We ran GGA-PBEsol on cubic Rb2LiScF6 (#225) (at the lattice parameters of Rb2LiGaF6) (remark: without LO-TO splitting) and found that its highest zone-center phonon is 511 cm-1. When orthorhombic Ti3NbC2N2 (#25) is calculated with rVV10, the density of states within about 0.2 eV of the Fermi level is 0.660 states/eV per atom, the spin polarisation near the Fermi level is 17.23 % and the largest spin moment on one atom is 0.313 μB. We ran DD-r2SCANH+SOC on BaBi2S4 (Cmcm) and found that its computed smallest direct gap is 0.917 eV. When cubic YScZn2 (#225) is calculated with r²SCAN, the density is 5.338 g/cm³, the mean distance to the nearest neighbour is 2.990 Å, the lattice constant a is 6.905 Å and the mean distance from the Zn site to its 8 nearest neighbours is 2.990 Å. When tetragonal ordered Ta0.5Nb0.5W0.5Mo0.5 (#139) is calculated with r²SCAN, the lowest optical phonon at the zone centre (negative if imaginary) is 117.8 cm⁻¹. We ran PBE0 on rhombohedral ordered Ge0.25Si0.75 (#160) ((0001) plane strained biaxially by +1.6%) and found that its computed smallest direct gap is 2.076 eV. When Nb3W2Mo2 (R-3m) is calculated with GGA-PBEsol, the elastic constant C33 is 356.3 GPa, the elastic constant C44 is 116.8 GPa, the Poisson's ratio (Hill average) is 0.326, the longitudinal speed of sound in a polycrystal is 5.588 km/s, the transverse speed of sound in a polycrystal is 2.841 km/s and the elastic Debye temperature is 374.5 K. When tetragonal SrGaSn3 (#107) is calculated with PET-OMAD-S (machine-learned potential) (remark: doubtful: this method may have relaxed the cell to another structure than the given one), the lowest optical phonon at the zone centre (negative if imaginary) is 36.00 cm⁻¹. We ran PBEsol0 on rhombohedral NaGdSe2 (#166) ((0001) plane strained biaxially by -2.4%) and found that its computed band gap is 2.67 eV. We ran OFR2 on orthorhombic Sr2PdPtGe6 (#38) (remark: doubtful: it includes the strain energy of another functional's geometry) and found that its formation energy is -0.60 eV/atom. We ran HSE on cubic ScAgCd2 (#225) and found that its density of states within about 0.2 eV of the Fermi level is 0.397 states/eV per atom and its mean Fermi velocity is 6.701 10⁵ m/s. When orthorhombic V2WSi6 (#21) is calculated with r²SCAN, the volume is 12.8 Å³/atom.